Task: estimate the RPBE result for the Co8 Ir15 Zn9(0001) surface (P3m1, #156) (slab: large).
Answer: RPBE adsorption energy of N -0.50 eV, RPBE adsorption energy of O 0.55 eV and ΔE_N* − ΔE_O* (RPBE) -1.05 eV

Q: What does HSE06 give for NiBe3 (Fm-3m)?
A: The theoretical band gap is 0.00 eV.

Task: estimate the HSE06+D3 result for MgTe (Cmcm).
Answer: theoretical band gap 2.94 eV
As measured, MgTe (zincblende, F-43m) has a band gap of 3.4 eV (direct, low temperature).

Q: What does r²SCAN+rVV10 give for H1 Hf2 Se1 (P4/nmm, #129)?
A: The crystal density is 10.95 g/cc, the energy relative to the most stable decomposition products is 81 meV atom⁻¹, the cohesive energy (E_coh) is 5.44 eV atom⁻¹ and the DOS at E_F is 0.18 per eV per atom.

Task: estimate the r²SCAN+rVV10 result for KSr4GaAs2Te3 (P42/m).
Answer: K_0 32 GPa

Task: estimate the HSE06 result for In1 Mo1 O12 P3 (R-3, #148).
Answer: theoretical band gap 3.01 eV

Task: estimate the HSE06 result for Ag2 Mg1 Sn1 Te4 (I-42m, #121).
Answer: theoretical E_g (direct) 0.84 eV

Q: What does r²SCAN give for the hexagonal close-packed iridium(0001) surface?
A: The surface energy γ is 2.36 J/m².